Simulation summary

According to PBEsol, Si: the Si(001) surface with 1 Br, 1 Cl, 1 Si and 1 H added, structure b08bd3 has a relative energy (starting structure = 0) of -0.32 eV.